Calculated properties

Crystal & Symmetry & System & Theory & Remark & Result \\
\hline
tetragonal ordered Hf$_{0.5}$Zr$_{0.5}$Si & P4/mmm, no. 123 & ε_[100] = +3%, uniaxial & r2SCAN & without LO-TO splitting & top zone-centre optical mode 360 cm⁻¹ \\
rhombohedral Cd$_6$PbS$_3$Se$_4$ & R3m, no. 160 & - & PBEsol & doubtful & DOS within ~0.4 eV of E$_F$ 0.183 states/eV per atom \\